an O vacancy near the interface of amorphous La2O3 on amorphous SiO2, 6.1 Å into the amorphous La2O3 from interface 1 by TASK (remark: one site in one model; the glass itself may hold the carrier; includes a wider rearrangement of the stack; the same calculation in HSE06 missed its lab check) => transition level above valence band of amorphous La2O3 (+1/0) 4.04 eV
a-La2O3/a-HfO2 interface with a nearby oxygen vacancy, 4-coordinated site (all La) in amorphous La2O3, 2.3 Å away from interface 1 by TASK (remark: one site in one model; includes a wider rearrangement of the stack; a lower structure may be missing; the same calculation in HSE06 missed its lab check) => transition level above valence band of amorphous La2O3 (+2/0) 3.40 eV